formula & system & theory & remark & summed spin population Σρ(Al) [electrons] & summed spin population Σρ(H) [electrons] & summed spin population Σρ(N) [electrons] & summed spin population Σρ(O) [electrons] \\
\hline
alpha-aluminium oxide & $\mathrm{N_{O}}$-$\mathrm{H_{i}}$ complex, charge state -1, total spin 1/2, approximate point group C1 & r2SCAN on HSE06 geometries & this charge is never the stable one & 0.01 & 0.66 & 0.00 & 0.33 \\